1. monoclinic Ba3Sr3S2Se4 (Cm, monoclinic): MACE-MPA-0+D3(BJ) (machine-learned potential) S-wave velocity of the polycrystalline material 2.457 km/s, Debye temperature from elastic constants 255.2 K
2. YSc3P4 (Pm-3m): PET-OMAD-S (machine-learned potential) S-wave velocity of the polycrystalline material 3.854 km/s, Debye temperature from elastic constants 476.4 K
3. tetragonal Fe2Pd3Zn (P4/mmm, tetragonal): DFT-PBEsol S-wave velocity of the polycrystalline material 2.800 km/s, Debye temperature from elastic constants 392.6 K
4. NbCoGa2 (P4/mmm): hybrid DFT (HSE06) S-wave velocity of the polycrystalline material 3.087 km/s, Debye temperature from elastic constants 422.4 K
5. cubic Ca4Te3O (Pm-3m, cubic): SOGGA S-wave velocity of the polycrystalline material 2.618 km/s, Debye temperature from elastic constants 285.6 K
6. orthorhombic Hf3Ru6InGa2 (Immm, orthorhombic): MACE-MPA-0 (machine-learned potential) S-wave velocity of the polycrystalline material 2.893 km/s, Debye temperature from elastic constants 382.2 K
7. triclinic AgZnInSeS2 (P1, triclinic): DFT-PBEsol (remark: doubtful: it relaxed to a cell whose proportions differ from the given one's by over 8%) S-wave velocity of the polycrystalline material 1.969 km/s, Debye temperature from elastic constants 231.3 K
8. monoclinic NaCd2InSe3S (Cm, monoclinic): DFT-PBEsol S-wave velocity of the polycrystalline material 1.558 km/s, Debye temperature from elastic constants 172.1 K
9. LaLu3S4TeSe (P1): PET-OMAD-S (machine-learned potential) S-wave velocity of the polycrystalline material 1.769 km/s, Debye temperature from elastic constants 193.6 K
10. monoclinic RbCsI2O6 (Pm, monoclinic): DFT (r2SCAN) S-wave velocity of the polycrystalline material 1.786 km/s, Debye temperature from elastic constants 218.5 K
11. Sc2SeS2 (Pm): PET-MAD-S 1.6+D3(BJ) (machine-learned potential) S-wave velocity of the polycrystalline material 2.940 km/s, Debye temperature from elastic constants 344.8 K
12. tetragonal La2Co2O3S2 (I4/mmm, tetragonal): DFT-PBEsol (remark: not the ground state) S-wave velocity of the polycrystalline material 2.542 km/s, Debye temperature from elastic constants 343.3 K